Computed values

Si–C bond cleavage by aqueous NH2O⁻ in the low-k organosilicate cluster model Si(OSiH3)3-CH3, 3 additional explicit water molecules, 1 M etchant, associative mechanism by LC-ωPBE-D3(BJ)/SMD//B3LYP-D4 (remark: this method missed its lab check; B3LYP-D4 and ωB97M-V disagree, so the saddle may be misplaced) -> Gibbs energy barrier at 25 °C (largest rise from the reactants or any minimum reached first) 130.0 kJ/mol, log10 of the Eyring rate per bond in s⁻¹ (25 °C, 1 mol/L of etchant) -10.0
Si-N bond breaking by OH⁻(aq) in SiCN modeled as a Si(CH3)3-NHSiH3 cluster, 3 additional explicit water molecules, 1 M etchant, associative mechanism by ωB97M-V/SMD//B3LYP-D4 (remark: this method missed its lab check; ωB97M-V's Si-N barriers are far below those from measured etch rates) -> Gibbs energy barrier at 25 °C (largest rise from the reactants or any minimum reached first) 92.5 kJ/mol, log10 of the Eyring rate per bond in s⁻¹ (25 °C, 1 mol/L of etchant) -3.4, log10 of the second-order Eyring rate constant per bond in L mol⁻¹ s⁻¹ (25 °C, dilute limit) -3.4
aqueous cleavage of the Si-O bond of Si(OH)3-OPO(OH)2 (a cluster model of phosphosilicate glass) by F⁻, 3 additional explicit water molecules, 1 M etchant, associative mechanism by LC-ωPBE-D3(BJ)/SMD//B3LYP-D4 (remark: this method missed its lab check) -> Gibbs energy barrier at 25 °C (largest rise from the reactants or any minimum reached first) 29.8 kJ/mol, log10 of the Eyring rate per bond in s⁻¹ (25 °C, 1 mol/L of etchant) 7.6
reaction of HF with Y(OH)F(H2O)–OY(OH)2(H2O) (model compound for Y2O3) that cleaves the Y–O linkage in aqueous solution, plus 3 explicit H2O, etchant conc. 1 M, route beginning with attachment of the incoming group to the metal by ωB97M-V/C-PCM//B3LYP-D4 (remark: this method missed its lab check; another path, with a much lower barrier, may be taken instead; the metal has fewer neighbors than in many solids, so may react far more easily than its film; the metal may hold too few waters; ωB97M-V's barriers on metals are below measured ones; forms with a further bridge, which can be much lower, were left out) -> Gibbs energy barrier at 25 °C (largest rise from the reactants or any minimum reached first) 72.5 kJ/mol, log10 of the Eyring rate per bond in s⁻¹ (25 °C, 1 mol/L of etchant) 0.1